surface reaction HCOOH_ads → COOH_ads + H_ads on Ru(0001) with 9.8 × 10¹⁴ cm⁻² of preadsorbed CO, supercell area of 1.02 nm²
functional: harmonic transition-state theory on RPBE//rev-vdW-DF2
decadic logarithm of the forward rate coefficient in s⁻¹ at 200 °C: -0.9
decadic logarithm of the forward rate coefficient in s⁻¹ at 300 °C: 1.4
decadic logarithm of the forward rate coefficient in s⁻¹ at 400 °C: 3.0
log10 kb (s⁻¹ per site, unit coverages) at 300 °C: 3.6